[r2SCAN] nickel segregated at the Cu(111)∥Ru(0001) coincidence interface, one solute atom per 0.72 nm², with Ru strained -2.7% and -2.7% to fit a 13:12 surface-cell match at 16.1° rotation (remark: not checked against measurements; an idealized interface, with no sites tried inside the Ru; the conductor would break within itself first): free-surface segregation energy of a substitutional solute in copper, segregated to the Cu fracture surface (negative if bound) = 0.04 eV